Simulation summary

Mo (molybdenum) (Im-3m, cubic), substitutional chromium atom, 1 out of 32
functional: DFT (r2SCAN)
substitution energy: 0.61 eV

TaFe₂ (Fd-3m, cubic), vanadium substituting for tantalum, 1 out of 8
functional: DFT (r2SCAN)
remark: doubtful: it includes the strain energy of another functional's geometry
substitution energy: 0.41 eV

Pd3P2S8 (P-3m1), As substituting for P, 1 in 4
functional: DFT-PBE
remark: doubtful: it includes the strain energy of another functional's geometry
substitution energy: 1.14 eV

ordered Hf₀.₅Zr₀.₅SiO₄ (I-4m2, tetragonal), germanium substituting for silicon (site 2 of 2), 1 out of 8
functional: DFT (r2SCAN)
substitution energy: 3.95 eV

milotaite (PdSbSe), bromine substituting for selenium, 1 out of 8
functional: DFT-PBEsol
substitution energy: 0.30 eV

ordered Si₀.₅Ge₀.₅ (P-6m2, hexagonal), antimony substituting for germanium, +0.8% biaxial strain in the (0001) plane, 1/18 doping
functional: DFT (r2SCAN)
substitution energy: 1.01 eV

beta-manganese dioxide (P4₂/mnm, tetragonal), tin substituting for manganese, 1 out of 8
functional: DFT (r2SCAN)
substitution energy: 1.20 eV

NbMoRu₂ (P4/mmm, tetragonal), zirconium substituting for niobium, 1 out of 8
functional: PET-OMat-S (machine-learned potential)
substitution energy: -0.50 eV